DFT results

Formula & Space group & System & Theory & Remark & E_surf [J m-2] \\
\hline
ScW & P4/nmm & (001) face, 22.5 Å film & hybrid DFT (HSE06) & doubtful: it includes the strain energy of another functional's geometry & 0.78 \\
Ge5Si4C & R3m & (11-20) face, 7.6 Å film & hybrid DFT (HSE06) & doubtful: it includes the strain energy of another functional's geometry & 0.96 \\
Sn2OFBr & Cmme & (110) face, 5.1 Å film & DFT (r2SCAN) & - & 0.13 \\
La2ScTe2S2 & I4/mmm & (100) face, 4.8 Å film & MACE-MPA-0 (machine-learned potential) & - & 0.34 \\
CoNi5 & P4/mmm & (110) face, 5.2 Å film & HSE12 & doubtful: it includes the strain energy of another functional's geometry & 0.99 \\
Ta3Mo & I4/mmm & (100) surface, 6.9 Å film & DFT (r2SCAN) & - & 2.73 \\
orthorhombic LuFeO3 & Pnma & (100) face, 5.5 Å film & DFT (r2SCAN) & - & 1.34 \\
VCr & Cmmm & (010) face, 6.2 Å film & LDA (VWN) & doubtful: it includes the strain energy of another functional's geometry & 3.34 \\
Nb2C & P-3m1 & (11-20) face, 4.7 Å film & optB88-vdW & doubtful: it includes the strain energy of another functional's geometry & 3.17 \\
LaPdSi & P63/mmc & (11-20) surface, 6.3 Å film & MS-PBEl & doubtful: it includes the strain energy of another functional's geometry & 1.27 \\
Ca2ScSbO6 & P2_1/c & (010) face, 5.6 Å film & r2SCAN+D3(BJ)-ATM & - & 1.60 \\
Ba2SnTe3 & C2/c & (001) face, 13.6 Å film & hybrid DFT (HSE06) & - & 0.28 \\
CrRh2Te4 & C2/m & (001) face, 17.8 Å film & hybrid DFT (HSE06) & doubtful: it includes the strain energy of another functional's geometry & 1.20 \\
AgSn2As3 & Cc & (010) surface, 12.8 Å film & hybrid DFT (HSE06) & doubtful: it includes the strain energy of another functional's geometry & 0.49 \\
NiAg2Cu4 & I4mm & (100) face, 4.1 Å film & r2SCAN+rVV10 & doubtful: the cells may differ in a second way, such as a distortion that only some of them made, so their differences needn't come from the stated change & 1.88 \\
BaPt3 & R-3m & (10-10) face, 5.2 Å film & hybrid DFT (HSE06) & doubtful: it includes the strain energy of another functional's geometry & 1.32 \\
Ta5W & P4/mmm & (110) face, 6.9 Å film & PET-OMat-S (machine-learned potential) & - & 2.41 \\
AuAl & P4/nmm & (001) face, 15.8 Å film & hybrid DFT (HSE06) & doubtful: it includes the strain energy of another functional's geometry & 0.94 \\
Ru7Co & P-6m2 & (11-20) face, 4.0 Å film & DFT (LDA) & doubtful: it includes the strain energy of another functional's geometry & 3.87 \\
MgLa2 & Cmcm & (001) surface, 11.4 Å film & vdW-DF & doubtful: it includes the strain energy of another functional's geometry & 0.84 \\
Ag8As & I4/mmm & (100) surface, 13.0 Å film & DFT (LDA) & doubtful: it includes the strain energy of another functional's geometry & 1.44 \\
Ni4Au2Sn7 & C2/m & (100) surface, 13.2 Å film & vdW-DF2 & doubtful: it includes the strain energy of another functional's geometry & 0.47 \\
InGa2As2Sb & Imm2 & (100) face, 6.3 Å film & DFT (LDA) & doubtful: it includes the strain energy of another functional's geometry & 0.69 \\
W4Ir5Zn & P4/mmm & (101) face, 11.0 Å film & HSEsol & doubtful: it includes the strain energy of another functional's geometry & 3.68 \\